We ran transition-state theory on rev-vdW-DF2//r2SCAN+rVV10 (no better than guessing on published processes) on the initial uptake of MoCl5 after the inhibitor hexafluoroacetylacetone (enol) (100 Pa; a layer with a one-molecule gap in each cell wherever it stays) on bare TiN(100) versus amorphous SiO2 with 4.1 OH per nm² (precursor at 10 Pa) (remark: this method missed its lab check on sticking probabilities; first steps on ideal surfaces, not a film's selectivity; one patch of a glass that a learned potential made; the slab has a lower form; this approach missed its lab check on selectivity; uptake on SiO2 may be too low; uptake on TiN(100) may be too high) and found that its decimal log of the ratio of uptake rates on TiN(100) and on SiO2 at 250 °C is 2.0, its decimal log of the ratio of uptake rates on TiN(100) and on SiO2 at 400 °C is 2.5 and its decimal log of the ratio of uptake rates on TiN(100) and on SiO2 at 550 °C is 2.8.

When the HBr + S(GeH3)(GeH2OH) reaction yielding GeH2Br(OH) + SH(GeH3) in water (1 molar in pure water, molecules treated as undissociated, explicit solvent omitted) is calculated with PBE0-D3(BJ)/SMD//B3LYP-D4 (remark: checked against only a few measurements), the G(products) − G(reactants) at 25 °C is -36.8 kJ/mol.

When C (#227) (uniaxial strain εzz, z ⊥ (100), εxx = εyy = εxy = 0) is calculated with PBEsol, the true tensile stress σ at ε = 18% is 150.6 GPa, the true tensile stress σ at ε = 21% is 168.2 GPa, the true tensile stress σ at ε = 24% is 183.8 GPa, the true tensile stress σ at ε = 27% is 197.6 GPa and the true tensile stress σ at ε = 30% is 209.6 GPa.

When an O atom (bonded to 3 Ga; 3.73 Å from the defect) at interstitial H (charge -1; as a hydroxyl; nearest metals Ga at 2.4 Å, Zn at 2.5 Å, Ga at 2.5 Å, Zn at 2.7 Å and Zn at 2.8 Å) in a-InGaZnO4 cooled at a rate of 3 × 10¹² K/s is calculated with r2SCAN (remark: not checked against measurements; a learned potential made the glass; it may ionize in a larger cell; metals trap two of the electrons, and in HSE06 such forms are almost never as stable as charge +1; includes a lasting rearrangement of the glass; without the cell's charged background, about 0.2 eV higher per unit of positive charge; with the core hole its sign may differ), the O 1s binding energy shift in the initial-state approximation, relative to the O mean in the pristine film is 0.71 eV and the initial-state contribution to the O 1s binding energy shift, referenced to the same atom with no defect present is 0.37 eV.

We ran vdW-DF2 on atomic N adsorbed on bare cubic TaN(100), distorted (coverage 0.65 per nm²) (remark: may include a relaxation of the slab itself; the thin slab distorts; the surface is metastable, as it has a lower form; a bond of the surface opens) and found that its shortest interfacial N-Ta bond, adsorbate N to substrate Ta is 1.74 Å.

We ran PBEsol on HSE06 geometries on a Si dangling bond (backed by three O) with added SH (charge 0; 3.3 Å into the amorphous SiO2 from the interface; nearest its centre are S at 0.8 Å, H at 1.2 Å and Si at 1.5 Å) in a stack of SiO2-covered Si(001) (remark: atoms' shifts narrowly missed their lab check; one small model of the interface) and found that its initial-state ΔBE(Si 2p) due to the defect (single atom, higher ΔBE of 2 site types 4.0 Å from defect center) is 0.11 eV, its initial-state O 1s binding energy shift due to the defect, for a single atom 4.1 Å from the defect centre is 0.05 eV, its average initial-state O 1s BE shift due to the defect for 2 atoms 4.6 Å from its center is 0.07 eV, its initial-state O 1s binding energy shift due to the defect, for a single atom 4.7 Å from the defect centre is 0.06 eV and its initial-state O 1s binding energy shift due to the defect, for a single atom 4.9 Å from the defect centre is 0.06 eV.

When rocksalt MgO ((001)-oriented film under -1% biaxial strain, space group I4/mmm) is calculated with LDA (remark: not checked against measurements), the ΔE_strain relative to the unstrained structure is 4.3 meV per formula unit and the mean in-plane stress σ∥ (tension positive) is -4.0 GPa.

We ran harmonic transition-state theory on RPBE//rev-vdW-DF2 on Co(CH2CHCH2)* → Co(CH2CHCH)* + H* on Co(0001) and found that its log10 of the forward rate constant in s⁻¹ at 200 °C is 7.0, its log10 of the forward rate constant in s⁻¹ at 300 °C is 8.1, its log10 of the forward rate constant in s⁻¹ at 400 °C is 8.9 and its log10 of the site-normalized backward rate constant in s⁻¹ at unit coverages, 300 °C is 8.7.

We ran a collision-limit estimate on r2SCAN-D4//PBE0-D3(BJ) on the gas-phase reaction Si3H8 → SiH2(SiH3) + SiH3 (remark: not checked against measurements) and found that its upper limit of log10 k∞ (k∞ in s⁻¹) at 200 °C is -13.4, its upper limit of log10 k∞ (k∞ in s⁻¹) at 300 °C is -7.8 and its upper limit of log10 k∞ (k∞ in s⁻¹) at 400 °C is -3.9.

When Fe (#229) (under (112)[-1-11] shear, all other stress components relaxed) is calculated with r2SCAN (remark: the same calculation in PBEsol missed its lab check; functionals differ widely for this metal), the ideal shear strength (first maximum of the true stress) is 4.50 GPa.

We ran ωB97M(2)//ωB97M-V on the gas-phase reaction NiCl2 + H2 → NiHCl + HCl (remark: not checked against measurements; the saddle lies below the separated products; oxidative addition wasn't searched) and found that its one-step activation enthalpy at 298 K relative to the separated reactants is 114.3 kJ/mol.

We ran rev-vdW-DF2//r2SCAN+rVV10 on the reaction Hf(NEtMe)4 → Hf(NEtMe)3* + NEtMe* (dissociative adsorption) on m-ZrO2(-111) (clean) (1.33 nm² surface cell) (remark: r2SCAN+rVV10 missed its lab check on barriers; a lower path may exist; a more strongly bound state lies off this path; crowded by its periodic images) and found that its activation barrier relative to the adsorbed state is 0.75 eV and its ΔE‡_overall, largest rise from any state to a subsequent one is 0.75 eV.

We ran PBEsol on the perovskite compound SrHfO3 (single-domain (111) film, -2% epitaxial strain, P21/c phase, pseudocubic setting a ≤ b ≤ c, T = 0 K, fixed strain) (remark: not checked against measurements) and found that its relative permittivity normal to the film between −1 and +1 MV/cm is 29.8, its out-of-plane ΔP at 1 MV/cm is 2.55 μC/cm2 and its capacitive energy density at 1 MV/cm (E ⊥ film plane) is 1.28 J/cm³.

When Pb on W's site in 2H-WSe2 (P63/mmc) is calculated with HSE06, the ZPL of the conduction-band-to-defect transition (initial charge state 0) is 0.91 eV, the E_rel (e⁻ capture at q = 0) is 0.06 eV, the luminescence band maximum for radiative capture of an electron by the defect with charge 0 is 0.85 eV and the FWHM at room temperature of the luminescence from electron capture by a centre of charge 0 is 0.13 eV.

When the gas-phase dissociation GeMe3(OAc)⁺ → GeMe2(OAc) + CH3⁺ is calculated with ωB97M-V//ωB97X-D3(BJ) (remark: not checked against measurements), the energy of dissociation at 0 K is 4.42 eV.

When N_S + N_S (top–bottom nearest neighbors) in MoS2 (2H, free-standing monolayer) is calculated with HSE06 (remark: not checked against measurements), the complex binding energy (neutral pair from neutral constituents, positive = bound) is 0.67 eV.